Computed values

C on Sc's site in cubic Sc2O3 [Ia-3] (on the 24d site with 6 O neighbours at a mean 2.12 Å, with the pure elements as reservoirs) was studied in r2SCAN with HSE06 band edges (remark: not checked against measurements), where its defect formation enthalpy with the Fermi energy at midgap equals 9.05 eV and its q minimizing the formation energy E_f(q) at E_F = E_g/2 above the VBM equals 1 e.